Formula & Space group & Case & Functional & Remark & Result \\
\hline
indium(III) phosphide & F4̄3m, no. 216 & Cu substituting for In at the P core of the full 60° dislocation, Burgers vector 1/2⟨110⟩, line along ⟨110⟩, glide plane (111), core structure: glide set, with a 5/7 ring and a single period, one defect per 16.7 Å of line & DFT (r2SCAN) & this method missed its lab check in Si; the core shifts or is rebuilt, so it depends on the defects' spacing; includes the potential of a charged line, which depends on the cell & binding energy to the dislocation, positive if they attract, Fermi level 63% of the way up the gap, charge +2 at the core and -2 in the bulk 1.13 eV; dislocation binding energy of the defect with charge +1, positive if attractive 2.10 eV \\
aluminium nitride & P6₃mc, no. 186 & substitutional Y on the Al site at a perfect basal ⟨a⟩ screw dislocation, Burgers vector 1/3⟨11-20⟩, line along ⟨11-20⟩, core structure: shuffle set, in the middle of a six-membered ring, one defect per 12.4 Å of line & dielectric-dependent r2SCAN hybrid on r2SCAN geometries & the same calculation in r2SCAN missed its lab check in Si & dislocation binding energy of the defect with charge 0, positive if attractive 2.17 eV \\
elemental silicon & Fd3̄m, no. 227 & Pt interstitial at the 90° Shockley partial dislocation, Burgers vector 1/6⟨112⟩, line along ⟨110⟩, glide plane (111), core structure: glide set, with the single-period reconstruction, one defect per 15.4 Å of line & DFT (r2SCAN) & this method missed its lab check; the clean core has a lower form, which was corrected for & dislocation binding energy of the defect with charge 0, positive if attractive 1.20 eV \\
carborundum & P6₃mc, no. 186 & substitutional B on the Si site at the C core of the vacancy Frank partial, 4H polytype, b = 1/4[0001], ξ along ⟨11-20⟩, faulted (0001) plane, lowest-energy core among those searched, 12.3 Å line length per defect & HSE06 on r2SCAN geometries & the same calculation in r2SCAN missed its lab check in Si & segregation energy from the bulk (charge state -1) to the dislocation core (charge state 0), Fermi level at mid-gap, sign chosen so that positive means attraction 1.56 eV; dislocation binding energy of the defect with charge 0, positive if attractive 2.98 eV; dislocation binding energy of the defect with charge -1, positive if attractive 1.03 eV \\
ZnSe & F-43m & In on Zn's site at the Se core of the 30° Shockley partial, Burgers vector 1/6⟨112⟩, line along ⟨110⟩, glide plane (111), lowest core structure found, one defect per 16.0 Å of line & HSE06 on r2SCAN geometries & the same calculation in r2SCAN missed its lab check in Si; includes the potential of a charged line, which depends on the cell & Eb to the dislocation (Eb > 0 attractive), EF − E_VBM = 1.03 eV 0.89 eV; Eb to the dislocation (Eb > 0 attractive), EF − E_VBM = 2.31 eV 0.89 eV \\
germanium & Fd3̄m, no. 227 & O interstitial at the perfect screw dislocation, Burgers vector 1/2⟨110⟩, line along ⟨110⟩, core structure: glide set, reconstructed with a double period, one defect per 16.1 Å of line & HSE06 on r2SCAN geometries & the same calculation in r2SCAN missed its lab check in Si; an electronic state is unsure & dislocation binding energy of the defect with charge 0, positive if attractive 1.31 eV \\
niobium metal & Im3̄m, no. 229 & Ru_Nb at the 71° mixed 1/2⟨111⟩ dislocation, slip vector 1/2⟨111⟩ on (110), line sense along ⟨111⟩, one defect per 8.5 Å of dislocation length & DFT (PBEsol) & the same calculation in r2SCAN missed its lab check in other metals & Eb to the dislocation, positive if attractive 0.15 eV \\
W & Im-3m & Hf on W's site at the 1/2⟨111⟩ edge dislocation, Burgers vector 1/2⟨111⟩, line along ⟨112⟩, glide plane (110), one defect per 7.7 Å of line & r2SCAN on PBEsol geometries & this method missed its lab check & Eb to the dislocation, positive if attractive 1.15 eV \\
gallium(III) arsenide & F4̄3m, no. 216 & N_As at the As core of the 90° Shockley partial dislocation, Burgers vector 1/6⟨112⟩, line along ⟨110⟩, glide plane (111), core structure: glide set, with the double-period reconstruction, one defect per 16.0 Å of line & dielectric-dependent r2SCAN hybrid on r2SCAN geometries & the same calculation in r2SCAN missed its lab check in Si & dislocation binding energy of the defect with charge 0, positive if attractive 0.93 eV \\
AlAs & F-43m & Al vacancy at the As core of the 90° Shockley partial, Burgers vector 1/6⟨112⟩, line along ⟨110⟩, glide plane (111), core structure: glide set, with the double-period reconstruction, one defect per 16.1 Å of line & DFT (r2SCAN) & this method missed its lab check in Si; includes the potential of a charged line, which depends on the cell & Eb to the dislocation (Eb > 0 attractive), EF − E_VBM = 0.78 eV 1.76 eV; Eb to the dislocation (Eb > 0 attractive), EF − E_VBM = 1.18 eV 2.23 eV \\
Pt & Fm-3m & Rh on Pt's site at the 1/2⟨110⟩ 60° dislocation, Burgers vector 1/2⟨110⟩, line along ⟨110⟩, glide plane (111), one defect per 8.3 Å of line & DFT (PBEsol) & the same calculation in r2SCAN missed its lab check in other metals; only the best place tried, as it's hardly bound or is repelled & Eb to the dislocation, positive if attractive 0.02 eV \\
BN & F-43m & C on B's site at the perfect screw dislocation, Burgers vector 1/2⟨110⟩, line along ⟨110⟩, lowest core structure found, one defect per 10.2 Å of line & DFT (r2SCAN) & this method missed its lab check in Si & segregation energy from the bulk (charge state +1) to the dislocation core (charge state -1), Fermi level at mid-gap, sign chosen so that positive means attraction 1.45 eV; dislocation binding energy of the defect with charge +1, positive if attractive 0.90 eV; dislocation binding energy of the defect with charge 0, positive if attractive 3.22 eV; dislocation binding energy of the defect with charge -1, positive if attractive 5.51 eV \\
gallium(III) nitride & P6₃mc, no. 186 & substitutional Na on the Ga site at a perfect basal ⟨a⟩ screw dislocation, Burgers vector 1/3⟨11-20⟩, line along ⟨11-20⟩, core structure: shuffle set, in the middle of a six-membered ring, one defect per 12.7 Å of line & DFT (r2SCAN) & this method missed its lab check in Si & dislocation binding energy of the defect with charge -2, positive if attractive 1.57 eV; dislocation binding energy of the defect with charge 0, positive if attractive 2.03 eV; dislocation binding energy of the defect with charge -1, positive if attractive 1.81 eV \\
aluminium antimonide & F4̄3m, no. 216 & Au_Al at the Al core of the 30° Shockley partial dislocation, Burgers vector 1/6⟨112⟩, line along ⟨110⟩, glide plane (111), core structure: glide set, with its core atoms paired along the line, one defect per 17.5 Å of line & HSE06 on r2SCAN geometries & the same calculation in r2SCAN missed its lab check in Si & segregation energy from the bulk (charge state -2) to the dislocation core (charge state 0), Fermi level at mid-gap, sign chosen so that positive means attraction 0.83 eV; dislocation binding energy of the defect with charge 0, positive if attractive 1.48 eV; dislocation binding energy of the defect with charge -2, positive if attractive 0.01 eV \\
zinc(II) sulfide & F4̄3m, no. 216 & substitutional Li on the Zn site at a perfect screw dislocation, Burgers vector 1/2⟨110⟩, line along ⟨110⟩, core structure: shuffle set, in the middle of a six-membered ring, one defect per 15.2 Å of line & DFT (r2SCAN) & this method missed its lab check in Si & Eb to the dislocation (Eb > 0 attractive), EF − E_VBM = 0.12 eV 0.50 eV; Eb to the dislocation (Eb > 0 attractive), EF − E_VBM = 2.52 eV 0.47 eV \\
cadmium(II) telluride & F4̄3m, no. 216 & substitutional Al on the Cd site at a perfect screw dislocation, Burgers vector 1/2⟨110⟩, line along ⟨110⟩, core structure: shuffle set, in the middle of a six-membered ring, one defect per 18.5 Å of line & HSE06 on r2SCAN geometries & the same calculation in r2SCAN missed its lab check in Si & Eb to the dislocation (Eb > 0 attractive), EF − E_VBM = 0.12 eV 0.09 eV; Eb to the dislocation (Eb > 0 attractive), EF − E_VBM = 1.41 eV 0.09 eV \\